aqueous conversion of [NbO(O2)(OH)2(H2O)2]⁻ (distorted pentagonal bipyramidal, singlet, ligand bound by 2 O) to [NbO(O2)(OH)2]⁻ (trigonal bipyramidal, singlet, ligand bound by 2 O), balanced by liquid water; ligand, in any protonation state: peroxide | PBE0-D3(BJ)/SMD//B3LYP-D4 with no outer waters (remark: not checked against measurements) | standard Gibbs energy change at 25 °C -26.6 kJ/mol
loss of one H atom from adsorbed HCN to the Ni(111) surface, leaving CN* and H* | RPBE//rev-vdW-DF2 | activation barrier from the adsorbed reactant 1.09 eV | energy of the transition state relative to the gas-phase reactant 0.26 eV